First-principles data

HISS predicts that a film, in (100) orientation, of FeCo4Ge (roughly 15 angstroms thick, using the ordered phase's crystallographic axes, outermost cobalt atoms replaced by platinum) has a calculated band gap of 0.00 eV.
hybrid DFT (HSE06) predicts that a (010)-oriented surface of MnCr2TeO8 [Cmmm, No. 65] (film 9.6 angstroms in thickness) (remark: not the ground state; doubtful) has a calculated band gap of 0.63 eV.